Simulation summary

Crystal, Symmetry, Case, Theory, Result
post-perovskite MgGeO3, Cmcm, -, optB88-vdW, hole effective mass (harmonic mean over directions) 1.737 m_e
SiO2, I41/amd, -, DFT (LDA), relative energy vs. the Pa-3 polymorph -253.3 meV per atom
SnPdSe3, "C2/m, No. 12", -, DFT-r2SCAN, me* 0.32 m_e
In4SeS, "Amm2, No. 38", "biaxial ε∥ = +1.5%, (001) plane", DFT-r2SCAN, atomic volume 26.3 Å³/atom
AlGa2PAs2, "P3m1, No. 156", external pressure of 3 GPa, DFT-r2SCAN, hole effective mass (harmonic mean over directions) 0.212 m_e
BaSbTe2F, "P4/mmm, No. 123", -, PET-MAD-S 1.6 (machine-learned potential), atomic volume 31.4 Å³/atom
Ca3Sc2O6, I4/mmm, -, DFT-r2SCAN, atomic volume 13.8 Å³/atom
In4Fe, "Im-3m, No. 229", -, PET-OMat-S (machine-learned potential), VRH shear modulus G 32.01 GPa; isotropic Young's modulus in the Voigt–Reuss–Hill (VRH) scheme 82.73 GPa; elastic constant C11 120.4 GPa; elastic constant C12 39.46 GPa; elastic constant C44 27.33 GPa; Hill-averaged Poisson ratio 0.292